When a (110)-oriented Hg2K surface in Imma (thickness t = 6.5 Å) is calculated with LDA (remark: doubtful), the D(E) averaged from about 0.2 eV below to about 0.2 eV above E_F is 0.539 states/eV per atom. When the (001) surface of rock-salt ScN in Fm-3m (13.6 Å film) is calculated with GGA-PBEsol, the D(E) averaged from about 0.2 eV below to about 0.2 eV above E_F is 0.015 states/eV per atom. When a (110)-oriented pyrite-type palladium diselenide surface (thickness t = 9.0 Å) is calculated with optB88-vdW, the D(E) averaged from about 0.2 eV below to about 0.2 eV above E_F is 0.556 states/eV per atom. We ran WC on the (100) surface of MoNi3 in Pmmn (8.5 Å film) and found that its D(E) averaged from about 0.2 eV below to about 0.2 eV above E_F is 0.940 states/eV per atom. We ran GGA-PBEsol on a (010)-oriented CN2Ti3 surface in Cmmm (thickness t = 12.7 Å) and found that its D(E) averaged from about 0.2 eV below to about 0.2 eV above E_F is 0.355 states/eV per atom. When a (10-11)-oriented C3NbTa2 surface in P-62m (thickness t = 5.0 Å) is calculated with GGA-PBEsol (remark: doubtful), the D(E) averaged from about 0.2 eV below to about 0.2 eV above E_F is 0.114 states/eV per atom. We ran LDA on L10 GaMn and found that its D(E) averaged from about 0.2 eV below to about 0.2 eV above E_F is 0.499 states/eV per atom, its ⟨v_F⟩ is 4.861 10⁵ m/s, its spin polarisation near the Fermi level is -28.05 % and its largest local magnetic moment (spin contribution) is 2.247 μ_B. When a film with its surfaces parallel to the (100) planes of Co3O6Pd2Pt (roughly 13 angstroms thick, using the ordered phase's crystallographic axes, outermost oxygen atoms replaced by sulfur) is calculated with PBE+U, the D(E) averaged from about 0.2 eV below to about 0.2 eV above E_F is 0.229 states/eV per atom. We ran GGA-PBEsol on a (100)-oriented CuPt surface in C2/m (thickness t = 14.6 Å) and found that its D(E) averaged from about 0.2 eV below to about 0.2 eV above E_F is 0.840 states/eV per atom. We ran LDA on CoPd in R-3m and found that its D(E) averaged from about 0.2 eV below to about 0.2 eV above E_F is 1.211 states/eV per atom, its ⟨v_F⟩ is 3.266 10⁵ m/s, its spin polarisation near the Fermi level is -76.61 % and its largest local magnetic moment (spin contribution) is 1.877 μ_B. Experimentally, CoPd (phase not stated) has an ordered moment of 2 μB (for Co, neutron diffraction). We ran LDA on a (100)-oriented MnP-type nickel monosilicide surface in Pnma (thickness t = 10.1 Å) and found that its D(E) averaged from about 0.2 eV below to about 0.2 eV above E_F is 0.422 states/eV per atom. We ran GGA-PBEsol on delta-WN in P-6m2 and found that its D(E) averaged from about 0.2 eV below to about 0.2 eV above E_F is 0.491 states/eV per atom and its ⟨v_F⟩ is 7.372 10⁵ m/s. When ordered Ta0.5Nb0.5Ru in P4/mmm is calculated with LDA, the D(E) averaged from about 0.2 eV below to about 0.2 eV above E_F is 0.845 states/eV per atom and the ⟨v_F⟩ is 4.138 10⁵ m/s. We ran LDA (VWN) on a (110)-oriented B2 CoGa surface in Pm-3m (thickness t = 16.3 Å) and found that its D(E) averaged from about 0.2 eV below to about 0.2 eV above E_F is 0.599 states/eV per atom. When a (11-20)-oriented gamma-molybdenum monocarbide surface in P-6m2 (thickness t = 7.3 Å) is calculated with GGA-PBEsol, the D(E) averaged from about 0.2 eV below to about 0.2 eV above E_F is 0.472 states/eV per atom. When the (100) surface of Al2Cu in C2/m (11.9 Å film) is calculated with GGA-PBEsol, the D(E) averaged from about 0.2 eV below to about 0.2 eV above E_F is 0.319 states/eV per atom.